crystal, space group, theory, V/N [A^3/atom]
Li2HfS3, C2/m, r2SCAN+rVV10, 17.5